Simulation summary

Formula & Symmetry & Functional & Result \\
\hline
CsNaCdS2 & I-4m2 & r2SCAN+rVV10 & electron mass (in the ab plane) 0.28 m_e; electron mass (along c) 0.32 m_e \\
monoclinic BaAgGa & C2/m, No. 12 & r2SCAN meta-GGA & field gradient Vzz (Ba) 2.42 ×10²¹ V/m²; field gradient's asymmetry (Ba) 0.08; quadrupole coupling size (Ba) 13.8 MHz; highest NQR line (Ba) 6.92 MHz; field gradient Vzz (Ag) 12.6 ×10²¹ V/m²; field gradient's asymmetry (Ag) 0.62 \\
triclinic YTaON$_2$ & P1, No. 1 & r2SCAN meta-GGA & electron effective mass 0.62 m_e \\
monoclinic Hf$_2$Pd$_4$Cu$_3$ & C2/m, No. 12 & r2SCAN meta-GGA & absorption of a small sphere in water (400 to 700 nm) 12 μm²/μm³; absorption of a small sphere in water (700 to 1350 nm) 5.9 μm²/μm³ \\